Simulation summary

When Rb2I3BrF2 (I4mm, #107) (using the Cs2I3BrF2 cell parameters) is calculated with PET-MAD-S 1.6 (machine-learned potential), the elastic modulus C11 is 8.29 GPa, the elastic modulus C12 is 7.63 GPa, the elastic modulus C13 is 2.83 GPa, the elastic modulus C33 is 57.69 GPa and the elastic modulus C44 is -2.54 GPa.